Task: estimate the MACE-MPA-0 (machine-learned potential) result for RhNi3Ta2 in Amm2, #38 (remark: doubtful: the cell and its end members may not have kept one structure).
Answer: energy of mixing ΔE_mix (reference states: TaRh2 and TaNi2, both in space group Immm) 7.850 meV atom⁻¹